Computed values

Within rev-vdW-DF2, atomic H adsorbed on Ru(0001) precovered with 10.1 H per nm² (1.59 nm² cell) (remark: this method missed its lab check on clean surfaces; the search may have missed a lower arrangement of the layer) is found to have a formation energy w.r.t. H2 gas of -0.54 eV.
The reaction [C4H4N]* + HfCp(NMe2)3 → NMe2* + [C4H4N]Hf(C5H5)(NMe2)2 (HfCp(NMe2)3 = (cyclopentadienyl)tris(dimethylamido)hafnium) at a full inhibitor layer of pyrrole (bound by pyrrole + OH* → C4H4N* + H2O; 3.3 per nm²), less one molecule per cell, on amorphous HfO2 with 6.7 OH/nm² (1.19 nm² supercell, gas pressure 10 Pa) was studied in transition-state theory on optB88-vdW//r2SCAN+rVV10 (remark: not checked against measurements; one patch of a glass that a learned potential made; with estimated vibrations), where its Arrhenius activation energy for desorption of the gaseous product at 250 °C equals 1.37 eV and its lg(k_des/s⁻¹) for gaseous product desorption, T = 250 °C equals 7.2.
Within PBE0-D3(BJ)//ωB97X-D3(BJ), the unimolecular decomposition of NbFCl(g) to NbCl(g) and F(g) (remark: not checked against measurements) is found to have a bond dissociation energy D_0 of 6.28 eV.
The reaction Ru(tmm)(CO)3 → Ru(tmm)(CO)2* + CO* (Ru(tmm)(CO)3 = tricarbonyl(trimethylenemethane)ruthenium) at a full inhibitor layer of butanethiol (bound by BuSH → C4H9* + S* + ½ H2; 2.7 per nm²), less one molecule per cell, on clean tungsten (110) surface (1.48 nm² supercell, gas pressure 10 Pa) was studied in transition-state theory on r2SCAN+rVV10 (remark: not checked against measurements; an unconfirmed saddle; the inhibitors move aside, over an unknown barrier; with estimated vibrations), where its Arrhenius E_a of the reaction from the adsorbed state at 250 °C equals 1.20 eV, its log10 of the frequency factor for reaction of the adsorbed molecule in s⁻¹ at 250 °C equals 13.1, its lg(k/s⁻¹) for the reaction starting from the adsorbed state, 250 °C equals 1.5, its log10(k_−1/s⁻¹) for the reverse step at 250 °C equals 5.4 and its log10(forward TOF / s⁻¹) at 250 °C, without the back reaction equals 1.5.
Cu (space group Fm-3m, no. 225) ([100] tensile deformation with full transverse and shear relaxation) was studied in RPBE (remark: past the first instability in r2SCAN), where its tensile Cauchy stress σ at a strain of 10% equals 8.59 GPa, its tensile Cauchy stress σ at a strain of 12.5% equals 10.8 GPa, its tensile Cauchy stress σ at a strain of 15% equals 12.9 GPa, its tensile Cauchy stress σ at a strain of 17.5% equals 14.9 GPa, its tensile Cauchy stress σ at a strain of 20% equals 16.6 GPa and its tensile Cauchy stress σ at a strain of 22.5% equals 18.1 GPa.
Within RPBE, diffusion of the Al self-interstitial along the Σ5 (310)[001] symmetric tilt grain boundary in CsCl-type RhAl (remark: not checked against measurements) is found to have an E_m along [001] of 1.15 eV.
Within DFT (PBEsol), randomly placed B atoms on Si sites in NiSi (space group Pnma) (6.2 per 100 lattice sites, or 12% of the Si sites) (remark: a cell changed shape, which a film might not allow) is found to have a minimum interatomic distance r_min for B-B pairs of 2.39 angstrom, a shortest B–Si distance of 2.36 angstrom, a shortest B–Ni distance of 2.02 angstrom, a minimum interatomic distance r_min for Si-Si pairs of 2.50 angstrom, a shortest Si–Ni distance of 2.18 angstrom and a minimum interatomic distance r_min for Ni-Ni pairs of 2.40 angstrom.
Within transition-state theory on r2SCAN+rVV10, tetrakis(dimethylamido)hafnium adsorbed on a full inhibitor layer of butylphosphonic acid (bound by BuPO3H2 → PC4H10O3* + ½ H2; 5.9 per nm²) on clean molybdenum (110) surface (1.54 nm² supercell, gas pressure 10 Pa) (remark: not checked against measurements; with estimated vibrations) is found to have a log10 of the equilibrium site occupancy (fraction of sites) by the intact molecule at 250 °C, neglecting reactions of -10.8.